{"formula": "bare ruthenium(0001)", "case": "reaction RuO4 → RuO3* + O* at a full inhibitor layer of hexafluoroacetylacetone (enol) (bound by Hhfac → C5HO2F6* + ½ H2; 2.5 per nm²), less one molecule per cell,, in-plane cell area 1.57 nm², pressure of the gas 10 Pa", "xc": "transition-state theory on r2SCAN+rVV10", "remark": "not checked against measurements; from a constrained structure, not a true saddle; the inhibitors move aside, over an unknown barrier; with estimated vibrations", "log10 of the site-normalised net rate (s⁻¹) at 150 °C, parallel reactions not considered": 4.3, "log10 of the site-normalised net rate (s⁻¹) at 250 °C, parallel reactions not considered": 4.2, "log10 of the site-normalised net rate (s⁻¹) at 350 °C, parallel reactions not considered": 4.0}
{"formula": "amorphous Al2O3 with 7.2 OH/nm²", "case": "reaction O-H* + MoCl5 → O-MoCl4* + HCl at a full inhibitor layer of benzenethiol (bound by PhSH + OH* → C6H5S* + H2O; 2.7 per nm²), in-plane cell area 1.11 nm², pressure of the gas 10 Pa", "xc": "transition-state theory on r2SCAN+rVV10", "remark": "not checked against measurements; from a constrained structure, not a true saddle; one patch of a glass that a learned potential made; the separated products may be too high; the slab has a lower form; with estimated vibrations", "log10 of the site-normalised net rate (s⁻¹) at 250 °C, parallel reactions not considered": -2.3, "log10 of the site-normalised net rate (s⁻¹) at 400 °C, parallel reactions not considered": -2.1, "log10 of the site-normalised net rate (s⁻¹) at 550 °C, parallel reactions not considered": -2.2}